Formula  Symmetry  System  Functional  Formation energy with the Fermi level at midgap [eV]
Ag2GaAlSe4  I-4  Al on Ga's site, in the growth that favours it most  r²SCAN+rVV10 with HSE06 band edges  -0.02
CaAl4O7  C2/c  N on O's site, site 8f at 0.19 0.44 0.08, in the growth that favours it most  r²SCAN with HSE06 band edges  1.73